Q: What does HISS give for the Be<sub>Al</sub>-V<sub>N</sub> complex in wurtzite aluminum nitride (total magnetic moment 0 μB for q = +2 and 1 μB for q = +1) (remark: such values missed their lab check)?
A: The emission FWHM at 0 K for electron capture in charge state +2 is 0.57 eV.

Q: What does r²SCAN give for one impact of a neutral 25 eV Ar atom on Ge(100)-(2×1) with Cl-saturated dimers (1 Cl on each dimer Ge) (0° incidence, line of flight 0.90 Å from Cl located 2.0 Å above the top and 0.65 Å from Ge located at the top, surface temperature 0 K, at the frame of greatest force on the projectile) (remark: not checked against measurements; one trajectory, not a mean)?
A: The potential energy relative to the slab at rest and the projectile at infinity is 10.24 eV.